Simulation summary

Crystal & Case & Method & Remark & O K-edge σ$_{abs}$ at peak 1 of 3 [Mb] & σ$_{abs}$ at O K-edge peak 2 of 3 [Mb] & Photoabsorption cross-section σ at the 3rd of 3 O K-edge peaks [Mb] \\
\hline
amorphous In-Ga mixed oxide with a molar In-to-Ga ratio of 2:1 & O atom (neighbours Ga at 1.85 Å (which has 4 O), In at 2.07 Å (6 O), In at 2.18 Å (6 O), In at 2.39 Å (6 O)), defect-free, melt-quenched sample 7, broadened by 1 eV, energy scale aligned to the experimental peak of ZnO & LAK with a full core hole on r2SCAN geometries & not checked against measurements; a learned potential made the glass & 0.91 & 0.86 & 0.32 \\